{"formula": "the gas-phase dissociation MoOF⁺ → MoO + F⁺", "xc": "ωB97M-V//ωB97X-D3(BJ)", "remark": "not checked against measurements", "energy of dissociation at 0 K [eV]": 15.05}